Relaxed structures from a DFT study of interstitial H near the interface of amorphous Al2O3 on monolayer MoS2

They can include metastable forms and reference structures, such as a clean host or a free molecule. Learned potentials proposed many of the starting structures, and made any amorphous part.

A periodic cell (Al120H17Mo32O188S64, charge +1), relaxed in HSE06+D3(BJ):
421
Lattice="12.6898 10.9897 0 -12.6898 10.9897 0 0 0 19.6064" pbc="T T T"
S 0.436 7.195 1.548
S 0.43 18.183 1.546
S 0.405 1.719 1.623
S -4.332 4.448 1.557
S -1.149 4.449 1.56
S 2.008 4.445 1.586
S -5.917 7.193 1.563
S -2.75 7.203 1.557
S 3.614 7.186 1.563
S 6.774 7.194 1.577
S -10.661 9.935 1.569
S -7.496 9.939 1.558
S -4.33 9.942 1.561
S -1.181 9.941 1.573
S 2.034 9.936 1.577
S 5.197 9.939 1.568
S 8.357 9.942 1.57
S -9.084 12.696 1.561
S -5.915 12.693 1.56
S -2.742 12.694 1.569
S 0.411 12.707 1.622
S 3.609 12.695 1.563
S 6.774 12.692 1.563
S 9.943 12.691 1.569
S -7.505 15.437 1.568
S -4.329 15.439 1.571
S -1.153 15.438 1.564
S 2.008 15.434 1.583
S 5.186 15.435 1.56
S -2.755 18.193 1.566
S 3.61 18.175 1.554
S -1.188 20.933 1.577
Mo -2.742 3.543 3.099
Mo 3.6 3.53 3.111
Mo 0.423 3.551 3.134
Mo -4.33 6.277 3.095
Mo -1.155 6.287 3.085
Mo 2.019 6.284 3.1
Mo 5.188 6.273 3.113
Mo -9.074 9.012 3.095
Mo -5.912 9.027 3.101
Mo -2.749 9.029 3.109
Mo 0.417 9.022 3.091
Mo 3.617 9.014 3.104
Mo 6.778 9.029 3.113
Mo 9.938 9.03 3.117
Mo -10.67 11.78 3.097
Mo -7.502 11.772 3.096
Mo -4.333 11.772 3.098
Mo -1.164 11.766 3.114
Mo 2.024 11.782 3.102
Mo 5.189 11.776 3.102
Mo 8.354 11.775 3.104
Mo 11.52 11.769 3.117
Mo -5.918 14.519 3.106
Mo -2.738 14.53 3.11
Mo 0.425 14.541 3.133
Mo 3.603 14.522 3.107
Mo 6.773 14.523 3.102
Mo -4.33 17.268 3.109
Mo -1.156 17.276 3.089
Mo 2.018 17.274 3.095
Mo 5.188 17.262 3.102
Mo 0.414 20.011 3.087
S -4.329 4.449 4.639
S -1.169 4.483 4.63
S -5.914 7.193 4.637
S -2.739 7.194 4.63
S 0.428 7.197 4.631
S 3.602 7.19 4.647
S -10.681 9.924 4.591
S -7.5 9.941 4.636
S -4.332 9.944 4.646
S -1.156 9.934 4.644
S 2.01 9.928 4.601
S 5.189 9.947 4.646
S -9.084 12.679 4.629
S -5.918 12.684 4.639
S -2.744 12.692 4.631
S 3.608 12.688 4.634
S 6.771 12.694 4.643
S 9.938 12.703 4.634
S -7.504 15.429 4.647
S -4.33 15.433 4.649
S 5.189 15.434 4.643
S -1.161 15.472 4.635
S -2.736 18.185 4.64
S 0.43 18.188 4.629
S 3.604 18.178 4.639
S -1.154 20.926 4.647
S 0.428 1.7 4.65
S 2.02 4.465 4.654
S 6.776 7.196 4.65
S 8.358 9.951 4.655
S 0.431 12.691 4.65
S 2.024 15.457 4.65
H -10.684 10.609 6.587
H 1.972 10.677 6.61
H -4.325 6.966 6.784
H -4.389 18.08 6.785
H -3.742 12.235 6.972
H 9.043 12.977 7.072
O 2.251 2.61 7.346
O -1.286 3.504 7.339
H -9.496 13.298 7.253
H 3.202 13.293 7.337
O -1.31 14.477 7.3
H -5.467 15.199 7.301
O 2.244 13.62 7.378
O -10.41 10.866 7.476
O 2.239 10.925 7.503
O -1.032 6.578 7.702
O -4.148 6.892 7.729
O -2.133 9.152 7.706
O -1.025 17.485 7.727
O -4.186 17.872 7.707
O -2.116 20.08 7.678
O -0.335 0.631 7.849
O -0.381 11.636 7.817
O -3.326 12.54 7.776
O -7.916 13 7.78
O 4.724 13.045 7.784
O 0.741 8.896 7.879
O 9.452 12.628 7.865
O 0.745 19.846 7.874
O -6.049 15.571 7.973
O 6.684 15.552 8.014
O 3.851 4.779 8.122
Al -0.682 4.888 8.129
O 1.08 5.342 8.08
Al -1.558 12.976 8.055
O 3.918 15.813 8.058
O 1.096 16.307 8.054
Al 1.352 1.287 8.234
Al -1.449 2.016 8.155
Al -2.446 7.552 8.213
Al -0.645 15.784 8.179
Al -2.411 18.486 8.206
Al -0.685 20.841 8.235
Al 0.753 7.143 8.306
O 2.715 7.585 8.326
Al -0.687 9.885 8.251
Al 1.281 12.334 8.262
Al 0.756 18.091 8.308
O 2.741 18.55 8.317
O -8.072 9.899 8.423
O 4.546 9.903 8.416
Al 5.29 14.604 8.398
Al 2.292 15.089 8.406
Al 2.13 4 8.513
Al -10.201 9.342 8.482
Al 2.481 9.387 8.485
Al -7.564 14.544 8.464
Al -5.539 6.076 8.624
O -7.039 7.144 8.592
O 5.587 7.117 8.593
Al 7.124 6.201 8.653
Al -7.457 11.578 8.711
Al 5.162 11.611 8.682
Al 3.9 6.409 8.791
Al 3.997 17.424 8.764
O 6.83 12.064 9.116
O 0.579 2.799 9.188
O -5.803 12.084 9.158
O 0.476 13.742 9.24
Al -7.143 8.73 9.382
Al 5.495 8.746 9.369
Al -4.045 12.408 9.441
Al 8.543 12.383 9.395
O -10.326 12.076 9.672
O 2.293 12.11 9.704
O -2.021 12.928 9.788
O -1.773 1.93 9.916
O -1.108 4.825 9.858
O -2.572 7.22 9.914
O -1.102 15.704 9.895
O -2.589 18.13 9.894
O 0.233 7.313 10.008
O -0.632 9.954 10.043
O 0.22 18.263 10.009
O -0.653 20.887 10.016
O 2.704 14.807 10.092
O 2.697 3.716 10.163
O 6.893 9.325 10.21
O -10.529 9.635 10.238
O -3.347 10.97 10.193
O 9.373 11.031 10.157
O -7.362 14.431 10.203
O 5.291 14.397 10.191
O -5.072 6.194 10.326
O -5.801 9.346 10.28
O 2.151 9.668 10.251
O -5.103 17.151 10.318
O 3.691 6.158 10.54
O -7.813 11.551 10.503
O 4.849 11.552 10.48
O 3.749 17.166 10.519
Al 1.694 13.501 10.626
O 8.039 13.559 10.624
Al 1.636 2.366 10.669
Al -0.894 3.278 10.688
O -4.639 13.576 10.655
Al -0.874 14.05 10.683
Al -1.149 17.286 10.742
Al -1.155 6.395 10.764
Al -1.602 11.246 10.804
Al 11.244 11.284 10.807
Al 6.22 12.917 10.848
O -8.046 8.586 10.885
O 4.64 8.571 10.886
Al 0.577 8.834 10.918
Al -9.544 11.117 10.942
Al 3.126 11.157 10.942
Al -6.427 12.895 10.875
Al 0.574 19.802 10.908
Al 4.009 4.458 11.141
Al -4.467 10.073 11.146
Al 8.239 10.084 11.062
Al 4.044 15.466 11.108
Al -3.737 7.139 11.338
Al -3.717 18.116 11.337
O 0.169 0.96 11.375
O -0.198 12.203 11.38
Al 3.42 7.561 11.648
Al 3.43 18.552 11.632
Al -7.057 9.956 11.747
Al 5.628 9.96 11.741
O 0.521 3.264 11.825
Al -5.825 5.607 11.794
O 9.197 8.826 11.816
O 0.583 14.31 11.817
Al -5.84 16.597 11.812
O -3.511 8.815 11.882
O -2.117 3.518 12.029
O -5.635 11.182 12.002
O 7.061 11.157 11.959
O -2.439 6.209 12.102
O 1.763 7.932 12.133
O 2.579 12.674 12.109
Al -3.823 14.114 12.089
Al 8.855 14.106 12.055
O -2.091 14.436 12.051
O -2.447 17.15 12.087
O 1.765 18.901 12.119
O -0.112 5.698 12.245
O -10.066 12.654 12.152
O 5.327 4.98 12.302
O -0.631 8.416 12.316
O 5.344 15.963 12.296
O -0.119 16.696 12.26
O -0.618 19.425 12.331
O -8.771 10.355 12.419
O 3.911 10.375 12.401
O -2.093 10.812 12.517
O 10.66 10.844 12.483
O 2.886 4.383 12.643
O -6.802 13.285 12.619
O 5.893 13.265 12.605
O 2.905 15.379 12.622
O -4.964 4.305 12.672
O 7.772 6.792 12.734
O -4.966 15.306 12.683
O -4.931 6.785 12.752
Al 0.765 1.549 12.916
Al 0.701 12.615 12.863
Al -2.116 20.125 13.02
Al 1.012 4.437 13.098
Al -1.733 4.929 13.092
Al 0.467 7.162 13.126
Al -2.113 9.114 13.076
Al 1.027 15.454 13.098
Al -1.715 15.877 13.076
Al 0.461 18.161 13.127
O -6.468 9.033 13.178
O 6.211 9.021 13.155
O -3.874 12.791 13.214
O 8.835 12.78 13.179
O 4.015 7.138 13.315
O 4.025 18.133 13.308
Al -5.603 12.246 13.625
Al 7.102 12.236 13.594
Al -9.479 13.702 13.622
Al 3.194 13.706 13.605
O 1.365 11.047 13.672
Al 10.336 12.048 13.695
Al -2.369 12.05 13.704
Al -6.594 14.806 13.696
Al 6.101 14.797 13.678
Al 3.106 10.835 13.833
O -11.271 11.032 13.785
Al -9.535 10.843 13.864
Al 3.395 5.599 14.013
Al 3.412 16.59 13.998
O -0.678 1.561 14.075
O 1.484 2.865 14.13
Al -4.563 5.712 14.107
O 1.569 5.887 14.127
Al 4.917 8.417 14.145
O -0.692 12.552 14.087
O 1.477 13.863 14.122
Al -4.542 16.698 14.092
O 1.582 16.886 14.126
Al -7.768 8.412 14.152
O -0.496 4.353 14.302
O -3.039 4.785 14.302
O -0.485 15.342 14.308
O -3.027 15.753 14.294
O 9.474 8.668 14.439
O 4.348 3.889 14.479
O -3.228 8.637 14.488
O 4.35 14.86 14.466
O -0.587 7.152 14.648
O 3.707 12.282 14.629
Al 7.51 9.145 14.733
O -8.939 12.294 14.657
O -0.595 18.141 14.661
Al -5.193 9.151 14.757
O -5.734 10.909 14.798
O 6.968 10.9 14.765
O -5.814 13.608 14.822
O 6.893 13.597 14.798
O -6.105 16.244 14.789
O 6.572 16.226 14.797
O -9.022 9.509 14.915
O 3.651 9.511 14.884
O -0.987 9.751 14.851
O -0.967 20.748 14.894
Al 0.248 10.967 15.028
Al -12.421 10.955 15.095
O -2.9 11.428 15.213
O 9.793 11.429 15.197
Al -0.095 2.839 15.381
Al -0.088 13.826 15.383
O -6.651 8.248 15.481
O 6.038 8.259 15.468
Al 0.059 5.653 15.657
O -4.208 6.546 15.718
Al 0.065 16.634 15.661
O -4.182 17.552 15.683
Al -2.523 18.116 15.732
O 3.652 5.865 15.802
Al -2.561 7.139 15.759
O 3.662 16.847 15.792
Al -2.77 4.354 16.028
Al -0.141 8.387 15.953
Al -2.656 9.806 16.018
Al 10.044 9.802 15.999
Al -2.761 15.336 16.026
Al -0.138 19.372 15.975
O 1.158 9.636 16.1
O 0.513 1.301 16.248
O -1.879 2.824 16.22
Al 4.438 4.338 16.243
O 0.522 12.274 16.22
O -1.872 13.81 16.234
Al 4.441 15.314 16.227
O 1.156 20.624 16.19
O -1.673 5.683 16.387
O -4.437 9.633 16.424
O 8.259 9.626 16.399
Al -8.592 12.432 16.407
Al 4.088 12.421 16.373
O -1.664 16.66 16.39
O 0.685 4.125 16.467
Al -9.799 9.532 16.491
Al 2.878 9.528 16.462
O 0.691 15.107 16.471
Al -5.583 5.497 16.582
O 0.976 7.016 16.595
Al -5.611 11.02 16.636
Al 7.081 11.01 16.607
Al -5.65 13.75 16.582
Al 7.036 13.737 16.56
Al -5.571 16.504 16.568
O 0.982 17.995 16.597
O -1.773 8.364 16.747
Al -2.824 12.388 16.678
Al 9.859 12.389 16.663
O -1.781 19.344 16.747
O 3.373 3.02 16.811
O -4.34 4.121 16.77
O 5.743 12.296 16.837
O 3.372 13.998 16.794
O -4.335 15.127 16.767
O -6.94 12.311 16.882
O -6.762 15.088 17.036
O 5.923 15.066 17.034
Al 2.644 6.623 17.088
O -4.515 12.436 17.135
O 8.168 12.424 17.118
Al 2.655 17.602 17.083
Al -7.105 8.074 17.168
Al 5.588 8.085 17.155
O -9.67 11.194 17.19
O 3.018 11.183 17.168
O -9.04 8.14 17.292
O 3.647 8.151 17.277
O -2.106 10.986 17.471
O 10.581 10.992 17.46
Al 1.983 3.832 17.6
O -6.359 6.645 17.65
O 6.347 6.664 17.636
Al 1.376 11.777 17.646
Al 1.993 14.811 17.596
O -6.729 9.78 17.679
O 5.971 9.786 17.668
Al -11.316 11.784 17.671
H -1.333 10.839 18.041
H 11.348 10.866 18.042
O 2.628 5.301 18.185
O 2.641 16.279 18.179
H 5.457 10.226 18.348
H -7.225 10.204 18.382
O 1.543 2.372 18.546
O 1.55 13.346 18.535
O 0.364 10.805 18.633
O -12.333 10.852 18.695
H 0.594 21.003 19.082
H 0.658 10.1 19.204
H 1.028 2.376 19.369
H 1.03 13.348 19.354

A periodic cell (Al120H17Mo32O188S64, net moment 1 μB), relaxed in HSE06+D3(BJ):
421
Lattice="12.6898 10.9897 0 -12.6898 10.9897 0 0 0 19.6064" pbc="T T T"
S 0.41 7.218 1.547
S 0.409 18.207 1.546
S 0.384 1.744 1.623
S -4.356 4.472 1.561
S -1.174 4.473 1.562
S 1.984 4.468 1.587
S 5.161 4.47 1.565
S -5.942 7.217 1.568
S -2.776 7.228 1.56
S 3.588 7.209 1.561
S 6.748 7.217 1.57
S -10.681 9.96 1.574
S -7.519 9.964 1.563
S -4.356 9.966 1.565
S -1.209 9.968 1.576
S 2.009 9.959 1.575
S 5.171 9.963 1.564
S 8.334 9.966 1.566
S 11.48 9.968 1.575
S -9.106 12.72 1.564
S -5.941 12.718 1.563
S -2.77 12.716 1.57
S 0.383 12.733 1.623
S 3.584 12.719 1.563
S 6.749 12.717 1.562
S 9.92 12.716 1.569
S -4.357 15.462 1.562
S -1.175 15.462 1.562
S 1.983 15.458 1.586
S 5.161 15.459 1.564
S -2.777 18.218 1.561
S 3.587 18.199 1.559
Mo -2.766 3.567 3.101
Mo 0.4 3.575 3.136
Mo 3.578 3.555 3.111
Mo -4.354 6.301 3.099
Mo -1.18 6.31 3.086
Mo 1.994 6.308 3.099
Mo 5.163 6.295 3.108
Mo -9.097 9.036 3.099
Mo 0.39 9.046 3.088
Mo 3.593 9.036 3.1
Mo -5.936 9.051 3.106
Mo -2.775 9.054 3.113
Mo 6.754 9.052 3.107
Mo 9.915 9.054 3.113
Mo -10.692 11.805 3.1
Mo -7.525 11.798 3.1
Mo -4.36 11.797 3.102
Mo -1.192 11.793 3.117
Mo 1.997 11.805 3.1
Mo 5.164 11.798 3.1
Mo 8.33 11.798 3.102
Mo 11.498 11.793 3.117
Mo -5.941 14.547 3.106
Mo 3.578 14.545 3.11
Mo 6.748 14.546 3.104
Mo -2.767 14.557 3.102
Mo 0.399 14.565 3.135
Mo -4.354 17.29 3.1
Mo -1.18 17.3 3.086
Mo 1.994 17.298 3.098
Mo 5.163 17.285 3.106
Mo 0.39 20.035 3.087
S -4.353 4.471 4.642
S -1.192 4.506 4.633
S -5.938 7.216 4.642
S -2.763 7.217 4.633
S 0.403 7.222 4.63
S 3.579 7.213 4.645
S 6.753 7.217 4.643
S -10.706 9.949 4.593
S 1.984 9.949 4.594
S -7.524 9.967 4.641
S -1.18 9.959 4.646
S 5.166 9.968 4.642
S -9.107 12.707 4.634
S -5.943 12.714 4.643
S -2.777 12.724 4.634
S 3.583 12.708 4.633
S 6.747 12.715 4.642
S 9.914 12.724 4.634
S -7.525 15.455 4.649
S -4.353 15.462 4.644
S -1.192 15.497 4.633
S 5.164 15.455 4.647
S -2.762 18.207 4.633
S 0.404 18.212 4.629
S 3.579 18.202 4.644
S -1.18 20.949 4.645
S 0.405 1.724 4.652
S 1.998 4.489 4.655
S -4.358 9.97 4.651
S 8.333 9.971 4.651
S 0.405 12.714 4.652
S 1.998 15.479 4.654
H -10.708 10.617 6.596
H 1.979 10.62 6.598
H -4.345 6.967 6.78
H -4.389 18.058 6.79
H -3.623 12.86 7.041
H 9.063 12.959 7.072
O -1.289 3.498 7.331
H -9.468 13.303 7.329
H 3.222 13.302 7.335
O -1.276 14.478 7.326
O 2.256 2.615 7.369
O 2.256 13.605 7.373
O -10.408 10.881 7.474
O 2.281 10.884 7.476
O -1.026 6.56 7.696
O -4.163 6.88 7.723
O -2.119 9.123 7.665
O -1.029 17.546 7.694
O -4.185 17.917 7.721
O -2.116 20.113 7.662
O -0.331 0.629 7.839
O -0.328 11.614 7.837
O -7.957 13.019 7.785
O 4.73 13.02 7.787
O 0.762 8.876 7.867
O -3.216 12.591 7.865
O 9.466 12.625 7.874
O 0.763 19.865 7.866
O 6.639 15.548 8.015
O -6.068 15.562 8.004
O 3.851 4.777 8.118
Al -0.67 4.873 8.125
O 1.083 5.327 8.068
O 3.859 15.769 8.117
Al -0.669 15.859 8.123
O 1.085 16.316 8.063
Al 1.349 1.297 8.238
Al -1.426 2.02 8.175
Al -2.442 7.532 8.194
Al -0.678 9.856 8.229
Al 1.347 12.287 8.241
Al -1.427 13.001 8.169
Al -2.445 18.523 8.189
Al -0.676 20.847 8.227
Al 0.779 7.126 8.306
O 2.734 7.56 8.326
Al 0.777 18.114 8.304
O 2.737 18.549 8.324
O -8.127 9.887 8.434
O 4.558 9.889 8.436
Al -7.441 14.588 8.41
Al 5.255 14.587 8.412
Al 2.201 4.036 8.486
Al -10.17 9.357 8.481
Al 2.518 9.359 8.483
Al 2.209 15.032 8.481
Al -5.563 6.068 8.616
O -7.069 7.129 8.593
O 5.613 7.132 8.59
H -3.537 15.315 8.616
Al -5.567 17.067 8.61
Al -7.518 11.593 8.699
Al 5.167 11.594 8.702
Al 3.961 6.402 8.776
Al 3.965 17.394 8.777
O -5.847 12.056 9.127
O 6.837 12.06 9.131
O 0.513 2.754 9.21
O 0.509 13.738 9.215
Al -7.162 8.721 9.377
Al 5.524 8.722 9.377
Al -4.126 12.377 9.402
Al 8.556 12.383 9.403
O -10.325 12.08 9.675
O 2.366 12.082 9.677
O -1.805 1.919 9.932
O -1.106 4.815 9.854
O -2.574 7.201 9.896
O -1.817 12.907 9.923
O -1.091 15.801 9.855
O -2.574 18.185 9.891
O 0.244 7.298 10.006
O -0.652 9.897 10.012
O 0.244 18.288 10.004
O -0.651 20.887 10.01
O 2.641 3.741 10.167
O -5.8 9.343 10.247
O 6.886 9.348 10.244
O -10.52 9.64 10.243
O 2.167 9.642 10.245
O -3.316 11.013 10.17
O 9.372 11.02 10.163
O -7.42 14.37 10.198
O 5.267 14.37 10.201
O 2.641 14.737 10.163
O -5.082 6.184 10.315
O -5.091 17.183 10.312
O 3.711 6.149 10.531
O -7.818 11.524 10.505
O 4.87 11.524 10.508
O 3.713 17.14 10.532
O -4.651 13.549 10.633
O 8.038 13.557 10.633
Al 1.624 2.369 10.659
Al -0.891 3.262 10.677
Al -1.151 6.387 10.749
Al 1.628 13.365 10.658
Al -0.887 14.241 10.672
Al -1.149 17.373 10.745
Al -1.463 11.268 10.809
Al 11.234 11.271 10.808
O -8.036 8.561 10.894
O 4.652 8.561 10.895
Al 0.587 8.832 10.906
Al -6.466 12.905 10.855
Al 6.223 12.906 10.857
Al 0.588 19.822 10.905
Al -9.549 11.12 10.951
Al 3.139 11.121 10.953
Al 4.008 4.438 11.111
Al -4.45 10.089 11.087
Al 8.24 10.092 11.08
Al 4.008 15.43 11.111
Al -3.74 7.131 11.315
Al -3.741 18.12 11.309
O 0.159 0.935 11.386
O 0.145 11.933 11.385
Al 3.429 7.546 11.637
Al 3.429 18.538 11.637
Al -7.047 9.95 11.738
Al 5.643 9.952 11.736
O 0.51 3.244 11.836
Al -5.837 5.602 11.785
O -3.51 8.821 11.836
O 9.179 8.822 11.826
O 0.513 14.235 11.836
Al -5.839 16.594 11.783
O -2.116 3.523 12.021
O -5.616 11.161 11.988
O 7.074 11.164 11.986
O -2.114 14.509 12.016
O -2.435 6.219 12.097
O 1.77 7.918 12.13
O -10.068 12.648 12.148
O 2.619 12.649 12.146
Al -3.829 14.105 12.056
Al 8.86 14.107 12.058
O -2.437 17.206 12.091
O 1.769 18.909 12.13
O -0.111 5.692 12.243
O -0.111 16.683 12.243
O 5.333 4.96 12.285
O -0.623 8.414 12.312
O 5.333 15.95 12.286
O -0.624 19.404 12.31
O -8.767 10.343 12.421
O 3.922 10.344 12.422
O -2.036 10.823 12.492
O 10.655 10.824 12.489
O 2.886 4.375 12.639
O -6.792 13.265 12.613
O 5.897 13.265 12.615
O 2.887 15.365 12.639
O -4.964 4.309 12.67
O -4.931 6.785 12.733
O 7.76 6.786 12.731
O -4.964 15.299 12.664
Al 0.764 1.542 12.912
Al 0.761 12.534 12.909
Al -2.125 9.108 13.012
Al -2.129 20.098 13.003
Al 1.016 4.429 13.091
Al -1.725 4.929 13.08
Al 0.47 7.158 13.12
Al 1.015 15.42 13.091
Al -1.724 15.917 13.075
Al 0.468 18.15 13.119
O -6.465 9.022 13.172
O 6.225 9.024 13.169
O -3.845 12.787 13.191
O 8.846 12.787 13.191
O 4.021 7.131 13.315
O 4.02 18.121 13.315
Al -5.583 12.236 13.601
Al 7.108 12.236 13.601
Al -9.478 13.697 13.614
Al 3.211 13.697 13.614
Al -2.35 12.035 13.697
Al 10.341 12.034 13.696
Al -6.586 14.797 13.673
Al 6.104 14.797 13.676
O -11.266 11.024 13.785
O 1.421 11.025 13.78
Al -9.531 10.835 13.863
Al 3.156 10.834 13.863
Al 3.4 5.59 14.002
Al 3.399 16.58 14.003
O -0.674 1.548 14.078
O 1.487 2.856 14.131
Al -4.556 5.712 14.089
O 1.57 5.878 14.127
Al -7.766 8.407 14.146
Al 4.923 8.408 14.144
O -0.675 12.538 14.078
O 1.486 13.846 14.131
Al -4.554 16.702 14.084
O 1.569 16.868 14.127
O -0.492 4.345 14.297
O -3.03 4.786 14.292
O -0.492 15.334 14.295
O -3.03 15.774 14.288
O -3.206 8.648 14.45
O 9.484 8.652 14.444
O 4.356 3.876 14.468
O 4.356 14.866 14.469
O -0.587 7.148 14.65
O -0.588 18.139 14.65
Al -5.187 9.145 14.735
Al 7.504 9.145 14.732
O -8.938 12.288 14.652
O 3.75 12.287 14.652
O -5.722 10.904 14.78
O 6.968 10.904 14.778
O -5.792 13.601 14.803
O 6.898 13.601 14.804
O -6.108 16.231 14.785
O 6.58 16.231 14.789
O -9.015 9.504 14.917
O 3.674 9.504 14.916
O -0.961 9.752 14.902
O -0.959 20.744 14.907
Al -12.413 10.95 15.096
Al 0.274 10.95 15.092
O -2.895 11.418 15.199
O 9.795 11.419 15.198
Al -0.085 2.831 15.375
Al -0.085 13.821 15.374
O -6.647 8.246 15.474
O 6.043 8.247 15.471
Al 0.072 5.642 15.647
Al 0.073 16.632 15.645
O -4.194 6.557 15.692
Al -2.535 7.125 15.73
O -4.191 17.547 15.686
Al -2.531 18.114 15.726
O 3.656 5.853 15.797
O 3.656 16.842 15.797
Al -2.758 4.345 16.016
Al -0.136 8.377 15.971
Al -2.639 9.793 16
Al 10.052 9.793 15.997
Al -2.758 15.335 16.012
Al -0.136 19.368 15.972
O 0.522 1.296 16.249
O -1.871 2.816 16.215
Al 4.452 4.327 16.226
O 1.164 9.628 16.185
O 0.521 12.284 16.247
O -1.871 13.805 16.214
Al 4.451 15.317 16.227
O 1.165 20.617 16.189
O -1.661 5.669 16.38
O -4.425 9.623 16.401
O 8.265 9.622 16.398
Al -8.585 12.426 16.398
Al 4.104 12.426 16.397
O -1.66 16.658 16.377
O 0.695 4.115 16.462
Al -9.793 9.528 16.492
Al 2.896 9.527 16.491
O 0.695 15.105 16.461
Al -5.568 5.504 16.568
O 0.984 7.003 16.593
Al -5.599 11.01 16.616
Al 7.091 11.009 16.615
Al -5.641 13.741 16.563
Al 7.048 13.74 16.564
Al -5.566 16.494 16.564
O 0.984 17.993 16.592
O -1.778 8.344 16.747
Al -2.819 12.381 16.662
Al 9.87 12.381 16.662
O -1.78 19.332 16.746
O 3.384 3.015 16.806
O -4.329 4.127 16.762
O 3.383 14.004 16.806
O -4.328 15.118 16.758
O -6.931 12.301 16.862
O 5.759 12.3 16.862
O -6.754 15.074 17.029
O 5.935 15.072 17.031
Al 2.654 6.613 17.087
O -4.508 12.427 17.12
O 8.181 12.426 17.121
Al 2.653 17.603 17.087
Al -7.095 8.073 17.16
Al 5.596 8.073 17.158
O -9.661 11.191 17.19
O 3.028 11.19 17.189
O -9.032 8.137 17.293
O 3.658 8.137 17.292
O -2.102 10.984 17.462
O 10.588 10.984 17.462
Al 1.994 3.826 17.594
O -6.342 6.647 17.641
O 6.35 6.648 17.637
Al 1.994 14.815 17.594
O -6.714 9.777 17.672
O 5.978 9.776 17.671
Al -11.307 11.782 17.67
Al 1.382 11.781 17.669
H -1.33 10.855 18.038
H 11.359 10.856 18.039
O 2.631 5.295 18.187
O 2.63 16.284 18.187
H -7.206 10.205 18.374
H 5.485 10.205 18.373
O 1.558 2.369 18.546
O 1.555 13.357 18.545
O -12.332 10.849 18.684
O 0.357 10.846 18.681
H 0.615 10.048 19.134
H 0.612 21.037 19.133
H 1.036 2.376 19.364
H 1.033 13.365 19.363
